Computed values

Formula & Symmetry & Method & E_form [eV/atom] \\
\hline
K₄Ca₂Cd₂Bi₃Sb & Fmm2, #42 & LDA & -0.6 \\